First-principles data

La5Ti2O12 (space group C2/m), neutral lanthanum monovacancy (site 2 of 3), supercell size: 38 atoms | r²SCAN+SOC | density of states within about 0.4 eV of the Fermi energy 0.884 states/eV per atom
Na2MnSnSe4 (space group P-4), neutral copper interstitial, supercell size: 32 atoms | B1WC (remark: doubtful) | total spin moment m_s of the cell 1 μB